Calculated properties

formula & space group & system & theory & theoretical band gap [eV] & observed \\
\hline
4H-SiC & #186 & (10$\bar{1}$0) surface, 5.4 Å thick hydrogen-passivated film & GGA-PBE & 3.2 & SiC (4H, P63mc): band gap 3.28 eV (p-type) \\
CuI & #156 & ultrathin sheet, 1-layer-thick film & DFT-LDA & 2.1 & bulk CuI (sphalerite, F-43m): band gap 2.95 eV (298 K, direct) \\